Calculated properties

HfWO4 (Pmmm) by LDA => near-Fermi-level density of states (DOS, window half-width ≈ 0.4 eV) 0.488 states/eV per atom
ordered SnSe₁.₅Te₀.₅ (P3̄m1), on the lattice of Pt2Se3Te by r2SCAN (remark: doubtful) => near-Fermi-level density of states (DOS, window half-width ≈ 0.4 eV) 0.263 states/eV per atom
Sb₂O (Cmce), at 6 GPa by r2SCAN => near-Fermi-level density of states (DOS, window half-width ≈ 0.4 eV) 0.140 states/eV per atom
Co₄Pt₂TiNiAl₈ (Imm2), +1% biaxial strain in the (001) plane by optB88-vdW => near-Fermi-level density of states (DOS, window half-width ≈ 0.4 eV) 0.543 states/eV per atom
NbVO₄ (I4₁md), on the lattice of TiVO4 by PBEsol => near-Fermi-level density of states (DOS, window half-width ≈ 0.4 eV) 0.409 states/eV per atom, spin polarization near the Fermi level 59.11 %, maximum spin magnetic moment on a single atom 1.541 μ_B
Au₄Cu₅Sn₃ (P3m1) by r2SCAN => near-Fermi-level density of states (DOS, window half-width ≈ 0.4 eV) 0.239 states/eV per atom
Hf2ZrCN2 (C2/m), C2/m order by PW91 => near-Fermi-level density of states (DOS, window half-width ≈ 0.4 eV) 0.261 states/eV per atom
Zr₃VN₄ (Pm3̄m) by PBEsol => near-Fermi-level density of states (DOS, window half-width ≈ 0.4 eV) 0.303 states/eV per atom, maximum spin magnetic moment on a single atom 1.824 μ_B
ZrTi₄Nb₃N₈ (R3m), +3% uniaxial strain along [0001], other dimensions held by r2SCAN => near-Fermi-level density of states (DOS, window half-width ≈ 0.4 eV) 0.422 states/eV per atom, elastic strain energy 13.31 meV/atom, uniaxial normal stress (compression negative) 13.37 GPa
ZrNbCN (P4mm), -3% uniaxial strain along [001] by PW91 => near-Fermi-level density of states (DOS, window half-width ≈ 0.4 eV) 0.377 states/eV per atom
WVO₄ (Cmmm), spins ferromagnetic by LDA+U => near-Fermi-level density of states (DOS, window half-width ≈ 0.4 eV) 0.271 states/eV per atom, spin polarization near the Fermi level 64.96 %, maximum spin magnetic moment on a single atom 1.963 μ_B
VCo₃Si₈ (Cmmm) by MS2 => near-Fermi-level density of states (DOS, window half-width ≈ 0.4 eV) 0.440 states/eV per atom
RuIr3O8 (R-3), -2.4% biaxial strain in the (0001) plane by PBE (remark: doubtful) => near-Fermi-level density of states (DOS, window half-width ≈ 0.4 eV) 0.583 states/eV per atom
ZrNb5N6 (Cmmm), at 12 GPa by WC => near-Fermi-level density of states (DOS, window half-width ≈ 0.4 eV) 0.431 states/eV per atom
Ir₂AgCuAl₁₂ (P3m1), at 10 GPa by r2SCAN => near-Fermi-level density of states (DOS, window half-width ≈ 0.4 eV) 0.304 states/eV per atom
LiFe₂ZnAs₂ (Pmma), +2% biaxial strain in the (001) plane by PBEsol => near-Fermi-level density of states (DOS, window half-width ≈ 0.4 eV) 0.551 states/eV per atom, elastic strain energy 5.797 meV/atom, half-trace of the in-plane stress tensor (compression negative) 3.655 GPa